First-principles data

[r²SCAN] CeNi2As2 (P4/nmm), (100) surface, 8.3 Å film: density of states within about 0.2 eV of the Fermi level = 1.399 states/eV per atom
[HSE06] Zn3SeTe2 (Cc), (010) surface, 6.3 Å film: electron affinity = 3.30 eV
[LDA] Zr3Ni4Bi2Sb2 (I-42m) (remark: doubtful: it includes the strain energy of another functional's geometry): energy of formation = -0.47 eV per atom
[PBEsol] FeCo8(100) surface (I4/mmm), 11.1 Å thick layer: net moment = 1.76 μB per atom
[optB88-vdW] Ta2NbAl2, (100) film, about 14 Å thick (on the ordered crystal's own axes), with Ga for the outermost Al: density of states within about 0.2 eV of the Fermi level = 0.626 states/eV per atom
[r2SCAN+SOC] FeAl6Si2 (P-62m), Ga substituting for Si, 1 in 6: substitution energy = 0.01 eV
[PET-OMat-S (machine-learned potential)] Sc3CoIn (P6_3/mmc), point defect Ni_Co, substituted fraction x = 1/6: substitution energy = -0.09 eV
[HSE06] Cd5SSeTe3(010) surface (Cm), 8.9 Å thick layer: calculated band gap = 2.26 eV
[PET-MAD-S 1.6 (machine-learned potential)] Ga3B5N4As4 (Cm), neutral point defect As_Ga (next to 1 N), 32 atoms per supercell, pure elements as reference: defect formation energy = 0.43 eV
[PET-OMat-S (machine-learned potential)] MnFeBr4 (R-3m), neutral point defect V_Fe, 24 atoms per supercell, pure elements as reference (remark: doubtful: it includes the strain energy of another functional's geometry): defect formation energy = 0.33 eV
[HSE06] TiAl3, (111)-oriented slab, approximately 9 Å thick: work function = 4.38 eV
[r²SCAN] Hg2InSe (C2/m) (remark: doubtful: it includes the strain energy of another functional's geometry): energy of formation = -0.27 eV per atom
[PBEsol] Sr2NbO4 (I4/mmm), In substituting for Nb, 1 in 5: density of states within about 0.4 eV of the Fermi level = 0.262 states/eV per atom
[HSE06] Ni3In2(10-11) surface (P6_3/mmc), 8.5 Å thick layer: calculated band gap = 0.00 eV
[r²SCAN] Mg2WPd9 (P4/mmm), point defect Sn_Mg, substituted fraction x = 1/8: substitution energy = -0.19 eV
[PBEsol] Ga3PSb2 (R3), neutral point defect V_Sb (site 2 of 2), 24 atoms per supercell, pure elements as reference (remark: doubtful): defect formation energy = 1.76 eV
[optB88-vdW] InGa5P6 (R3), neutral point defect In_Ga (site 1 of 3), 24 atoms per supercell, pure elements as reference (remark: doubtful: it includes the strain energy of another functional's geometry): defect formation energy = 0.68 eV
[r2SCAN+rVV10] MgTiIrPt (I-4m2), Ni substituting for Pt, 1 in 8 (remark: doubtful: the average over energy may be far from the value at the Fermi level itself, and can even change the other way): density of states within about 0.4 eV of the Fermi level = 0.344 states/eV per atom
[r2SCAN+SOC] Hf2Ir5Pt (Pbam), neutral Ir vacancy (site 1 of 3), 32-atom cell, from the pure elements (remark: doubtful: it includes the strain energy of another functional's geometry): defect formation energy = 2.86 eV
[TM] CsNa2TaS4 (I-42m): mean electron mass = 1.04 electron masses
[r²SCAN] CuO (I4/m), point defect Al_Cu, substituted fraction x = 1/16: lattice constant a = 6.833 Å, lattice constant c = 3.895 Å, mean distance from the doped site to its 4 nearest neighbours = 1.855 Å, change in volume per atom = 0.652 %
[vdW-DF-C09] rock-salt HfC (Fm-3m), point defect Re_Hf, substituted fraction x = 1/16 (remark: doubtful: it includes the strain energy of another functional's geometry): substitution energy = 3.25 eV
[HISS+SOC] open-framework Si (Si24) (Cmcm): calculated band gap = 1.30 eV [observed: band gap 1.35 eV (Si24, quasi-direct)]
[optPBE-vdW] arsenopyrite-type RhSb2 (remark: doubtful: it includes the strain energy of another functional's geometry): energy of formation = -0.40 eV per atom
[B1WC] ScGe2TaO8 (I-4m2), neutral point defect V_Ge (site 1 of 2), 24 atoms/cell: calculated widest gap near the Fermi level = 2.649 eV, calculated gap between filled and empty levels = 1.602 eV, net spin moment of the cell = 4 μB
[PBE0] AlPS3Se (P1), point defect Co_Al, substituted fraction x = 1/6 (remark: doubtful): calculated widest gap near the Fermi level = 1.769 eV
[rMS-RPBEl] GdBiO3 (Cm): largest spin moment on one atom = 6.809 μB
[SOGGA] Co5Sb4 (I4/m): density of states within about 0.4 eV of the Fermi level = 1.024 states/eV per atom, spin polarisation near the Fermi level = -27.11 %, largest spin moment on one atom = 1.018 μB
[PBEsol] Hf2ZrPd9 (P4/mmm), neutral point defect Zr_Hf, 24 atoms per supercell, pure elements as reference: defect formation energy = 0.19 eV
[LDA] La2ZrRh4Sb3 (P-4m2), neutral Sb vacancy (4-fold site), 30-atom cell: density of states within about 0.4 eV of the Fermi level = 0.753 states/eV per atom
[SCAN+rVV10] Y6Zn5Sn (Immm): density of states within about 0.4 eV of the Fermi level = 0.667 states/eV per atom
[HSE06] MgHg3Zn2Te6 (P3m1), point defect Al_Hg (site 1 of 3), substituted fraction x = 1/9: calculated widest gap near the Fermi level = 0.667 eV, calculated gap between filled and empty levels = 0.000 eV